compound  system  functional  remark  result
amorphous oxide with a metal composition of In:Ga:Zn = 2:3:1  O atom (bonded to 1 In and 2 Ga at 1.88 to 2.15 Å), defect-free quenched configuration #3  r2SCAN  such values missed their lab check; a learned potential made the glass  ¹⁷O NMR quadrupolar coupling parameter C_Q 5.72 MHz; EFG asymmetry parameter η 0.52
amorphous ternary oxide containing indium and zinc in a mole ratio of 2 to 1  O atom (bonded to 1 In and 2 Zn; 2.92 Å from the defect) at interstitial H (charge -1; as a hydroxyl; nearest metals Zn at 2.5 Å, Zn at 2.6 Å, Zn at 2.6 Å, In at 2.7 Å and In at 2.8 Å)  r2SCAN  such values missed their lab check; a learned potential made the glass; it may ionize in a larger cell; metals trap two of the electrons, and in HSE06 such forms are almost never as stable as charge +1  ¹⁷O NMR quadrupolar coupling parameter C_Q 5.88 MHz; EFG asymmetry parameter η 0.37
amorphous oxide with a metal composition of In:Ga:Zn = 1:3:6  O atom (bonded to 4 Zn at 1.96 to 1.99 Å), defect-free quenched configuration #6  HSE06 on r2SCAN geometries  such values missed their lab check; a learned potential made the glass; the sign means little, as η is near 1  ¹⁷O NMR quadrupolar coupling parameter C_Q 1.75 MHz
amorphous ternary oxide containing indium and zinc in a mole ratio of 5 to 1  O atom (bonded to 4 In; 3.35 Å from the defect) at an O vacancy (charge +2; the missing O was bonded to 3 In; nearest metals In at 2.5 Å, In at 2.6 Å, In at 2.6 Å, In at 3.4 Å and In at 3.4 Å)  LAK on r2SCAN geometries  such values missed their lab check; a learned potential made the glass  ¹⁷O NMR quadrupolar coupling parameter C_Q -2.67 MHz
amorphous Ga-Zn oxide (Ga:Zn = 5:1)  O atom (bonded to 2 Ga and 1 Zn; 2.93 Å from the defect) (the higher in coupling of 2 such) at an O vacancy with one H 2.4 Å away (charge -1; as H on metal; the missing O was bonded to 3 Ga; the metals nearest to the vacant site are Ga at 1.5 Å, Ga at 1.7 Å, Ga at 2.1 Å, Ga at 3.1 Å and Zn at 3.4 Å)  HSE06 on r2SCAN geometries  such values missed their lab check; a learned potential made the glass; metals trap two of the electrons  ¹⁷O NMR quadrupolar coupling parameter C_Q 6.28 MHz
amorphous oxide with a metal composition of In:Ga:Zn = 3:2:1  O atom (bonded to 2 In and 2 Zn; 3.71 Å from the defect) at an O vacancy holding one H (charge -1; as H on metal; the missing O was bonded to 2 In, 1 Ga and 1 Zn; nearest metals Ga at 1.9 Å, Zn at 2.1 Å, In at 2.2 Å, In at 2.4 Å and In at 3.6 Å)  HSE06 on r2SCAN geometries  such values missed their lab check; a learned potential made the glass; it may ionize in a larger cell; metals trap two of the electrons, and in HSE06 such forms are almost never as stable as charge +1  ¹⁷O NMR quadrupolar coupling parameter C_Q -1.81 MHz
amorphous oxide with a metal composition of In:Ga:Zn = 5:1:3  O atom (bonded to 2 In and 2 Zn; 3.30 Å from the defect) at interstitial H (charge -1; as a hydroxyl; nearest metals Zn at 2.3 Å, In at 2.6 Å, Ga at 2.8 Å, In at 2.9 Å and Zn at 3.0 Å)  HSE06 on r2SCAN geometries  such values missed their lab check; a learned potential made the glass; it may ionize in a larger cell; metals trap two of the electrons, and in HSE06 such forms are almost never as stable as charge +1  ¹⁷O NMR quadrupolar coupling parameter C_Q -2.36 MHz
amorphous ternary oxide containing indium and gallium in a mole ratio of 1 to 2  O atom (bonded to 2 In and 1 Ga; 3.01 Å from the defect) at an O vacancy (charge +2; the missing O was bonded to 2 In and 1 Ga; nearest metals In at 1.6 Å, Ga at 2.6 Å, In at 2.6 Å, Ga at 3.1 Å and Ga at 3.6 Å)  r2SCAN  such values missed their lab check; a learned potential made the glass; includes a lasting rearrangement of the glass  ¹⁷O NMR quadrupolar coupling parameter C_Q 6.35 MHz; EFG asymmetry parameter η 0.35
am-In₂O₃  O atom (bonded to 4 In; 3.82 Å from the defect) at interstitial H (charge -1; as a hydroxyl; nearest metals In at 2.5 Å, In at 2.7 Å, In at 2.8 Å, In at 2.9 Å and In at 2.9 Å)  r2SCAN  such values missed their lab check; a learned potential made the glass; it may ionize in a larger cell; metals trap two of the electrons, and in HSE06 such forms are almost never as stable as charge +1; includes a lasting rearrangement of the glass  ¹⁷O NMR quadrupolar coupling parameter C_Q 1.26 MHz; EFG asymmetry parameter η 0.81
amorphous ternary oxide containing indium and zinc in a mole ratio of 1 to 1  O atom (bonded to 2 In and 1 Zn at 1.92 to 2.25 Å), defect-free quenched configuration #7  r2SCAN  such values missed their lab check; a learned potential made the glass; the sign means little, as η is near 1  ¹⁷O NMR quadrupolar coupling parameter C_Q -4.37 MHz; EFG asymmetry parameter η 0.96
amorphous oxide with a metal composition of In:Ga:Zn = 3:1:1  O atom (bonded to 2 In and 1 Ga; 2.80 Å from the defect) at interstitial H (charge -1; as H on metal; nearest metals Zn at 1.6 Å, In at 2.0 Å, In at 2.7 Å, Ga at 3.1 Å and In at 3.4 Å)  r2SCAN  such values missed their lab check; a learned potential made the glass; usually not the lowest form at this charge  ¹⁷O NMR quadrupolar coupling parameter C_Q 5.13 MHz; EFG asymmetry parameter η 0.24
amorphous ternary oxide containing indium and gallium in a mole ratio of 1 to 1  O atom (bonded to 2 In and 1 Ga; 3.63 Å from the defect) at interstitial H (charge -1; as a hydroxyl; nearest metals In at 2.5 Å, In at 2.5 Å, In at 2.6 Å, In at 2.8 Å and Ga at 3.0 Å)  HSE06 on r2SCAN geometries  such values missed their lab check; a learned potential made the glass; metals trap two of the electrons, and in HSE06 such forms are almost never as stable as charge +1; includes a lasting rearrangement of the glass; the sign means little, as η is near 1  ¹⁷O NMR quadrupolar coupling parameter C_Q 4.83 MHz
amorphous oxide with a metal composition of In:Ga:Zn = 1:4:1  O atom (bonded to 1 In, 2 Ga and 1 Zn; 3.16 Å from the defect) at an O vacancy (charge 0; the missing O was bonded to 3 In and 1 Ga; nearest metals Ga at 1.6 Å, In at 1.8 Å, In at 2.6 Å, In at 2.7 Å and Ga at 3.2 Å)  LAK on r2SCAN geometries  such values missed their lab check; a learned potential made the glass  ¹⁷O NMR quadrupolar coupling parameter C_Q 3.36 MHz
amorphous ternary oxide containing gallium and zinc in a mole ratio of 2 to 1  O atom (bonded to 2 Ga and 1 Zn; 3.92 Å from the defect) at an O vacancy (charge +2; the missing O was bonded to 2 Ga and 2 Zn; nearest metals Ga at 2.2 Å, Zn at 2.4 Å, Ga at 2.4 Å, Zn at 2.7 Å and Zn at 2.8 Å)  HSE06 on r2SCAN geometries  such values missed their lab check; a learned potential made the glass  ¹⁷O NMR quadrupolar coupling parameter C_Q -2.60 MHz
amorphous In-Ga oxide (In:Ga = 2:1)  O atom (bonded to 3 In and 1 Ga at 1.93 to 2.41 Å), defect-free, quenched sample 4  HSE06 on r2SCAN geometries  such values missed their lab check; a learned potential made the glass  ¹⁷O NMR quadrupolar coupling parameter C_Q -2.76 MHz
amorphous ternary oxide containing indium and zinc in a mole ratio of 1 to 3  O atom (bonded to 1 In and 3 Zn; 3.80 Å from the defect) at an O vacancy (charge 0; the missing O was bonded to 2 In and 1 Zn; nearest metals Zn at 1.2 Å, In at 1.9 Å, In at 2.1 Å, Zn at 3.2 Å and Zn at 3.4 Å)  LAK on r2SCAN geometries  such values missed their lab check; a learned potential made the glass; the sign means little, as η is near 1  ¹⁷O NMR quadrupolar coupling parameter C_Q -1.39 MHz
amorphous oxide with a metal composition of In:Ga:Zn = 1:1:2  O atom (bonded to 2 Ga and 1 Zn; 3.95 Å from the defect) at an O vacancy holding one H (charge +1; as H on metal; the missing O was bonded to 2 Ga and 1 Zn; nearest metals Ga at 1.7 Å, Zn at 2.1 Å, Ga at 2.4 Å, Zn at 3.5 Å and Zn at 3.6 Å)  HSE06 on r2SCAN geometries  such values missed their lab check; a learned potential made the glass  ¹⁷O NMR quadrupolar coupling parameter C_Q 5.96 MHz
amorphous ternary oxide containing indium and zinc in a mole ratio of 1 to 5  O atom (bonded to 1 In and 3 Zn at 1.96 to 2.11 Å), defect-free quenched configuration #3  r2SCAN  such values missed their lab check; a learned potential made the glass  ¹⁷O NMR quadrupolar coupling parameter C_Q -2.67 MHz; EFG asymmetry parameter η 0.81
amorphous Ga2O3  O atom (of a hydroxyl; neighbours Ga at 1.96 Å (which has 5 O), Ga at 1.97 Å (6 O), Ga at 2.33 Å (5 O); H at 0.966 Å; 0.97 Å from the defect) at interstitial H (charge -1; as a hydroxyl; nearest metals Ga at 2.5 Å, Ga at 2.6 Å, Ga at 2.9 Å, Ga at 3.2 Å and Ga at 3.2 Å)  LAK on r2SCAN geometries  such values missed their lab check; a learned potential made the glass; it may ionize in a larger cell; metals trap two of the electrons  ¹⁷O NMR quadrupolar coupling parameter C_Q -7.32 MHz; EFG asymmetry parameter η 0.61
amorphous In-Ga oxide (In:Ga = 1:5)  O atom (bonded to 3 Ga at 1.83 to 1.94 Å), defect-free, quenched sample 6  HSE06 on r2SCAN geometries  such values missed their lab check; a learned potential made the glass  ¹⁷O NMR quadrupolar coupling parameter C_Q 5.84 MHz
amorphous oxide with a metal composition of In:Ga:Zn = 3:1:2  O atom (bonded to 1 In, 2 Ga and 1 Zn; 2.83 Å from the defect) at interstitial H (charge +1; as a hydroxyl; nearest metals Zn at 2.5 Å, In at 2.5 Å, In at 2.8 Å, In at 2.9 Å and Ga at 2.9 Å)  r2SCAN  such values missed their lab check; a learned potential made the glass  ¹⁷O NMR quadrupolar coupling parameter C_Q 3.18 MHz; EFG asymmetry parameter η 0.87
amorphous oxide with a metal composition of In:Ga:Zn = 1:1:4  O atom (bonded to 4 Zn; 2.66 Å from the defect) at an O vacancy holding one H (charge -1; as H on metal; the missing O was bonded to 1 In and 2 Zn; nearest metals Zn at 1.6 Å, Zn at 1.8 Å, In at 1.8 Å, In at 2.8 Å and Zn at 2.8 Å)  r2SCAN  such values missed their lab check; a learned potential made the glass; metals trap two of the electrons, and in HSE06 such forms are almost never as stable as charge +1  ¹⁷O NMR quadrupolar coupling parameter C_Q 1.97 MHz; EFG asymmetry parameter η 0.22
amorphous InGaZnO4 (cooled at 270 K/ps)  O atom (bonded to 3 Ga; 3.20 Å from the defect) at interstitial H (charge +1; as a hydroxyl; nearest metals Zn at 2.3 Å, Zn at 2.6 Å, In at 2.7 Å, Ga at 2.7 Å and Zn at 2.7 Å)  LAK on r2SCAN geometries  such values missed their lab check; a learned potential made the glass  ¹⁷O NMR quadrupolar coupling parameter C_Q 3.84 MHz
amorphous oxide with a metal composition of In:Ga:Zn = 2:1:3  O atom (bonded to 1 Ga and 3 Zn; 3.01 Å from the defect) at an O vacancy holding one H (charge +1; as H on metal; the missing O was bonded to 2 In, 1 Ga and 1 Zn; nearest metals Ga at 1.7 Å, In at 2.2 Å, In at 2.5 Å, Zn at 2.5 Å and Ga at 3.2 Å)  HSE06 on r2SCAN geometries  such values missed their lab check; a learned potential made the glass  ¹⁷O NMR quadrupolar coupling parameter C_Q -3.54 MHz
amorphous ternary oxide containing gallium and zinc in a mole ratio of 1 to 2  O atom (bonded to 1 Ga and 3 Zn; 3.99 Å from the defect) (the higher in coupling of 2 such) at an O vacancy (charge +2; the missing O was bonded to 2 Ga and 1 Zn; nearest metals Zn at 2.8 Å, Ga at 2.9 Å, Ga at 3.0 Å, Zn at 3.0 Å and Ga at 3.3 Å)  LAK on r2SCAN geometries  such values missed their lab check; a learned potential made the glass; includes a lasting rearrangement of the glass  ¹⁷O NMR quadrupolar coupling parameter C_Q 2.99 MHz
amorphous In-Zn oxide (In:Zn = 1:2)  O atom (bonded to 1 In and 3 Zn; 3.59 Å from the defect) at an O vacancy holding one H (charge -1; as H on metal; the missing O was bonded to 4 Zn; nearest metals Zn at 1.7 Å, Zn at 1.7 Å, Zn at 1.9 Å, Zn at 2.3 Å and Zn at 3.2 Å)  HSE06 on r2SCAN geometries  such values missed their lab check; a learned potential made the glass; it may ionize in a larger cell; metals trap two of the electrons, and in HSE06 such forms are almost never as stable as charge +1  ¹⁷O NMR quadrupolar coupling parameter C_Q 3.43 MHz
amorphous oxide with a metal composition of In:Ga:Zn = 5:1:6  O atom (bonded to 1 In, 1 Ga and 1 Zn at 1.80 to 2.08 Å), defect-free quenched configuration #5  r2SCAN  such values missed their lab check; a learned potential made the glass  ¹⁷O NMR quadrupolar coupling parameter C_Q 4.61 MHz; EFG asymmetry parameter η 0.28
amorphous ternary oxide containing gallium and zinc in a mole ratio of 1 to 5  O atom (bonded to 3 Ga at 1.87 to 1.92 Å), defect-free quenched configuration #7  r2SCAN  such values missed their lab check; a learned potential made the glass  ¹⁷O NMR quadrupolar coupling parameter C_Q 4.42 MHz; EFG asymmetry parameter η 0.44
amorphous ternary oxide containing indium and gallium in a mole ratio of 3 to 1  O atom (bonded to 3 In and 1 Ga; 3.27 Å from the defect) at an O vacancy (charge 0; the missing O was bonded to 4 In; nearest metals In at 1.7 Å, In at 2.2 Å, In at 2.4 Å, In at 2.8 Å and In at 3.3 Å)  HSE06 on r2SCAN geometries  such values missed their lab check; a learned potential made the glass; it may ionize in a larger cell  ¹⁷O NMR quadrupolar coupling parameter C_Q -3.71 MHz
amorphous oxide with a metal composition of In:Ga:Zn = 1:2:1  O atom (bonded to 1 In, 1 Ga and 1 Zn; 2.28 Å from the defect) at an O vacancy with one H 3.9 Å away (charge -1; as H on metal; the missing O was bonded to 2 Ga and 1 Zn; the metals nearest to the vacant site are Ga at 1.3 Å, Ga at 2.1 Å, In at 2.1 Å, Ga at 3.3 Å and Ga at 3.4 Å)  LAK on r2SCAN geometries  such values missed their lab check; a learned potential made the glass; metals trap two of the electrons, and in HSE06 such forms are almost never as stable as charge +1  ¹⁷O NMR quadrupolar coupling parameter C_Q 5.99 MHz
amorphous oxide with a metal composition of In:Ga:Zn = 1:3:2  O atom (bonded to 2 In and 2 Ga; 3.96 Å from the defect) at interstitial H (charge -1; as a hydroxyl; nearest metals Ga at 2.3 Å, Zn at 2.4 Å, Zn at 2.7 Å, In at 2.8 Å and Ga at 2.8 Å)  HSE06 on r2SCAN geometries  such values missed their lab check; a learned potential made the glass; metals trap two of the electrons, and in HSE06 such forms are almost never as stable as charge +1; includes a lasting rearrangement of the glass  ¹⁷O NMR quadrupolar coupling parameter C_Q 3.55 MHz
amorphous oxide with a metal composition of In:Ga:Zn = 2:1:2  O atom (bonded to 1 In, 1 Ga and 2 Zn; 3.11 Å from the defect) at an O vacancy (charge +2; the missing O was bonded to 2 In and 1 Ga; nearest metals Ga at 2.0 Å, In at 2.2 Å, In at 2.5 Å, Ga at 3.3 Å and Zn at 3.6 Å)  LAK on r2SCAN geometries  such values missed their lab check; a learned potential made the glass; includes a lasting rearrangement of the glass  ¹⁷O NMR quadrupolar coupling parameter C_Q 1.97 MHz